Simulation summary

r2SCAN meta-GGA predicts that Li$_{2}$PdF (space group #166) has a D$_{calc}$ of 5.26 g/cc, an energy relative to the most stable decomposition products of 56 meV per atom and a Fermi-level density of states of 0.12 per eV per atom.

r2SCAN meta-GGA predicts that layered LCO (space group R$\bar{3}$m, rhombohedral) has a D$_{calc}$ of 5.12 g/cc, an energy relative to the most stable decomposition products of -53 meV per atom and a cohesion energy of 4.75 eV per atom. Experimentally, it has a density of 5.1 g/cm³ (layered, theoretical density).

r²SCAN+rVV10 predicts that BaSrTh2N4 (space group P-6m2) has a D$_{calc}$ of 8.24 g/cc, an energy relative to the most stable decomposition products of 12 meV per atom and a cohesion energy of 6.04 eV per atom.

r2SCAN meta-GGA predicts that BiGa(BO$_{3}$)$_{2}$ (space group #5) has a D$_{calc}$ of 4.98 g/cc and a cohesion energy of 5.60 eV per atom.

r2SCAN meta-GGA predicts that Nd2TiO2Se3 (space group Cmcm) has a D$_{calc}$ of 5.91 g/cc.

r2SCAN meta-GGA predicts that SrNi4Si (space group P-6m2) has a D$_{calc}$ of 6.76 g/cc, a cohesion energy of 4.43 eV per atom and a Fermi-level density of states of 0.587 per eV per atom.

r²SCAN+rVV10 predicts that Cs$_{2}$AlBS$_{4}$ (space group #5) has a D$_{calc}$ of 3.20 g/cc, an energy relative to the most stable decomposition products of 40 meV per atom and a cohesion energy of 4.25 eV per atom.

r²SCAN+rVV10 predicts that Sc$_{6}$Nb$_{2}$C$_{5}$ (space group #166) has a D$_{calc}$ of 4.36 g/cc, a cohesion energy of 6.65 eV per atom and a Fermi-level density of states of 0.40 per eV per atom.

r²SCAN+rVV10 predicts that Hg$_{2}$O (space group #152) has a D$_{calc}$ of 12.37 g/cc, an energy relative to the most stable decomposition products of 8 meV per atom and a cohesion energy of 1.74 eV per atom.

r2SCAN meta-GGA gives NaCON (space group #167) a D$_{calc}$ of 2.53 g/cc, an energy relative to the most stable decomposition products of -57 meV per atom and a cohesion energy of 5.20 eV per atom.

r2SCAN meta-GGA gives Hg2WO4 (space group P2/c) a D$_{calc}$ of 7.93 g/cc and a cohesion energy of 4.33 eV per atom.

r²SCAN+rVV10 predicts that CuAlCl4 (space group Pna21) has a D$_{calc}$ of 2.74 g/cc, an energy relative to the most stable decomposition products of 9 meV per atom and a cohesion energy of 3.63 eV per atom.

r²SCAN+U predicts that LiScMo$_{3}$O$_{8}$ (space group #156) has a D$_{calc}$ of 5.52 g/cc and an energy relative to the most stable decomposition products of 83 meV per atom. When it is measured, the density is 5.51 g/cm³ (powder).

r²SCAN+D3 predicts that beta-SbBr$_{3}$ has a D$_{calc}$ of 4.41 g/cc and an energy relative to the most stable decomposition products of -258 meV per atom. In the lab, SbBr3 (phase not stated) shows a density of 4.3 g/cm³ (298 K).

r²SCAN+rVV10 predicts that SrPb$_{2}$Cl$_{6}$ (space group #157) has a D$_{calc}$ of 5.20 g/cc, an energy relative to the most stable decomposition products of 9 meV per atom and a cohesion energy of 3.72 eV per atom.

r²SCAN+rVV10 gives As$_{2}$TeS$_{2}$ (space group #14) a D$_{calc}$ of 4.38 g/cc, an energy relative to the most stable decomposition products of 10 meV per atom and a cohesion energy of 3.08 eV per atom.

r²SCAN+rVV10 gives NaBiTe$_{2}$ (space group #141) a D$_{calc}$ of 6.37 g/cc, an energy relative to the most stable decomposition products of 49 meV per atom and a cohesion energy of 2.77 eV per atom.

r2SCAN meta-GGA predicts that CaMgMo$_{3}$O$_{8}$ (space group #186) has a D$_{calc}$ of 5.16 g/cc and a cohesion energy of 5.80 eV per atom.

r²SCAN+rVV10 predicts that alpha-PtO$_{2}$ (space group #164) has a D$_{calc}$ of 11.10 g/cc and a cohesion energy of 4.54 eV per atom. In the lab, PtO2 (P-3m1) shows a density of 10.2 g/cm³.

r²SCAN+rVV10 predicts that 8H hexagonal perovskite LiBa$_{4}$Nb$_{3}$O$_{12}$ has a D$_{calc}$ of 6.18 g/cc, an energy relative to the most stable decomposition products of -41 meV per atom and a cohesion energy of 6.47 eV per atom.

r2SCAN meta-GGA predicts that KNaTeO3 (space group P-3) has a D$_{calc}$ of 3.83 g/cc, an energy relative to the most stable decomposition products of 26 meV per atom and a cohesion energy of 3.73 eV per atom.

r2SCAN meta-GGA gives AuGa (space group #198) a D$_{calc}$ of 11.66 g/cc, an energy relative to the most stable decomposition products of 102 meV per atom, a cohesion energy of 3.25 eV per atom and a Fermi-level density of states of 0.28 per eV per atom.

r2SCAN meta-GGA gives HgZn(SeCN)$_{4}$ (space group #82) a D$_{calc}$ of 3.66 g/cc, an energy relative to the most stable decomposition products of 347 meV per atom and a cohesion energy of 4.22 eV per atom.

r²SCAN+rVV10 gives VO(OH)$_{2}$ (space group #38) a D$_{calc}$ of 3.37 g/cc, an energy relative to the most stable decomposition products of 10 meV per atom and a cohesion energy of 4.89 eV per atom. Measurements on VO(OH)2 (duttonite, C2/c) find a density of 3.24 g/cm³ (calculated from X-ray cell).